{"compound": "KICl2", "space_group": "P63/mmc", "method": "LDA", "harmonic mean of the directional hole effective masses [m₀]": 1.507, "elastic modulus C11 [GPa]": 13.73, "elastic modulus C12 [GPa]": 12.73, "elastic modulus C13 [GPa]": 17.26, "elastic modulus C33 [GPa]": 35.23}
{"compound": "Rb2ReBr6", "space_group": "Fm-3m", "system": "neutral Br vacancy, 36-atom cell", "method": "PBE0", "remark": "not the ground state", "theoretical largest spacing between adjacent energy levels near the Fermi level [eV]": 2.317, "theoretical gap between the highest occupied and lowest unoccupied levels [eV]": 2.317, "cell spin magnetic moment [μB]": 13, "maximum site-projected spin moment [μB]": 2.852}
{"compound": "CoCN2", "space_group": "P63/mmc", "system": "neutral C on the N site, 32-atom cell, from the pure elements", "method": "PBEsol", "remark": "doubtful", "formation energy [eV]": 1.1}
{"compound": "ScZr2Zn5", "space_group": "I4/mmm", "method": "PBEsol", "V/N [Å³/atom]": 17}
{"compound": "Mo6PtAl", "space_group": "P-4m2", "system": "neutral Mo-on-Al antisite, 32-atom cell, from the pure elements", "method": "HSE06", "remark": "doubtful: it includes the strain energy of another functional's geometry", "formation energy [eV]": 1.4}
{"compound": "Mg3Y3IrZn2", "space_group": "P-62m", "system": "(10-10) surface, 18.5 Å film", "method": "r²SCAN", "work function Φ [eV]": 3.0}
{"compound": "VSi2", "space_group": "P3212", "system": "Pb atom occupying a vanadium lattice site, 1 in 9", "method": "MS-PBEl", "remark": "doubtful: it includes the strain energy of another functional's geometry", "substitutional energy [eV]": 6.9}
{"compound": "ullmannite-type IrSbS", "system": "(001) face, 12.1 Å film", "method": "HSE06", "theoretical Eg (direct) [eV]": 1.085}